| Compound | Symmetry | Functional | Energy of mixing from ZnS and MgS in the F-43m structure [meV/atom] |
|---|---|---|---|
| MgZnS2 | P-4m2 | optB88-vdW | 10.71 |